Computed values

non-crystalline 51.9SiO<sub>2</sub>-23Al<sub>2</sub>O<sub>3</sub>-14.8B<sub>2</sub>O<sub>3</sub>-10.4P<sub>2</sub>O<sub>5</sub> (mol%) by r2SCAN+rVV10 (remark: a learned potential made the glass) → mass density 2.307 g/cc, elastic modulus (E) 61.2 GPa, average cation coordination number 3.85, average nearest-neighbor bond length 1.615 angstrom, energy of formation ΔE<sub>f</sub> -2.84 eV/atom
non-crystalline Ag<sub>8</sub>Sb<sub>5</sub>Te<sub>87</sub> by r2SCAN+rVV10 (remark: a learned potential made the glass) → mass density 6.096 g/cc, elastic modulus (E) 23.3 GPa, average atomic coordination 2.78, average nearest-neighbor bond length 2.877 angstrom, energy of formation ΔE<sub>f</sub> 0.0949 eV/atom
amorphous Si54Ca35Al11 oxide by r2SCAN+rVV10 (remark: a learned potential made the glass) → mass density 2.714 g/cc, elastic modulus (E) 75.1 GPa, average cation coordination number 4.76, average nearest-neighbor bond length 1.990 angstrom, energy of formation ΔE<sub>f</sub> -3.16 eV/atom
non-crystalline Si<sub>34</sub>Ge<sub>30</sub>S<sub>36</sub> by r2SCAN+rVV10 (remark: a learned potential made the glass) → mass density 3.087 g/cc, elastic modulus (E) 56.3 GPa, average atomic coordination 3.27, average nearest-neighbor bond length 2.323 angstrom, energy of formation ΔE<sub>f</sub> -0.179 eV/atom
non-crystalline Al<sub>0.64</sub>Si<sub>0.25</sub>B<sub>0.11</sub>O<sub>0.829</sub>N<sub>0.53</sub> by r2SCAN+rVV10 (remark: a learned potential made the glass) → mass density 2.909 g/cc, elastic modulus (E) 163 GPa, average cation coordination number 4.08, average nearest-neighbor bond length 1.774 angstrom, energy of formation ΔE<sub>f</sub> -2.28 eV/atom
non-crystalline 38.9Ta<sub>2</sub>O<sub>5</sub>-34.7TiO<sub>2</sub>-26.4ZrO<sub>2</sub> (mol%) by r2SCAN+rVV10 (remark: a learned potential made the glass) → mass density 6.531 g/cc, elastic modulus (E) 103 GPa, average cation coordination number 5.84, average nearest-neighbor bond length 1.997 angstrom, energy of formation ΔE<sub>f</sub> -3.19 eV/atom
non-crystalline 49.3In<sub>2</sub>O<sub>3</sub>-35.8SnO<sub>2</sub>-14.9GeO<sub>2</sub> (mol%) by r2SCAN+rVV10 (remark: a learned potential made the glass) → mass density 6.637 g/cc, elastic modulus (E) 111 GPa, average cation coordination number 5.64, average nearest-neighbor bond length 2.109 angstrom, energy of formation ΔE<sub>f</sub> -1.79 eV/atom
a-Co<sub>66</sub>B<sub>22</sub>W<sub>12</sub> by r²SCAN (remark: a learned potential made the glass) → mass density 10.30 g/cc, average atomic coordination 12.2, average nearest-neighbor bond length 2.440 angstrom, energy of formation ΔE<sub>f</sub> 0.0754 eV/atom
non-crystalline 33.3Bi<sub>2</sub>O<sub>3</sub>-66.7PbO (mol%) by r2SCAN+rVV10 (remark: a learned potential made the glass) → mass density 8.194 g/cc, elastic modulus (E) 29.0 GPa, average cation coordination number 4.31, average nearest-neighbor bond length 2.275 angstrom, energy of formation ΔE<sub>f</sub> -1.22 eV/atom
non-crystalline 42.4Ta<sub>2</sub>O<sub>5</sub>-16.9Al<sub>2</sub>O<sub>3</sub>-30.5BaO-10.2Y<sub>2</sub>O<sub>3</sub> (mol%) by r2SCAN+rVV10 (remark: a learned potential made the glass) → mass density 6.489 g/cc, elastic modulus (E) 85.8 GPa, average cation coordination number 6.06, average nearest-neighbor bond length 2.205 angstrom, energy of formation ΔE<sub>f</sub> -3.26 eV/atom
non-crystalline As<sub>43</sub>Sb<sub>10</sub>Te<sub>30</sub>Se<sub>17</sub> by r2SCAN+rVV10 (remark: a learned potential made the glass) → mass density 5.229 g/cc, elastic modulus (E) 21.1 GPa, average atomic coordination 2.59, average nearest-neighbor bond length 2.609 angstrom, energy of formation ΔE<sub>f</sub> 0.0530 eV/atom
non-crystalline Ga<sub>8</sub>Se<sub>57</sub>Te<sub>35</sub> by r2SCAN+rVV10 (remark: a learned potential made the glass) → mass density 4.959 g/cc, elastic modulus (E) 17.4 GPa, average atomic coordination 2.28, average nearest-neighbor bond length 2.536 angstrom, energy of formation ΔE<sub>f</sub> -0.0377 eV/atom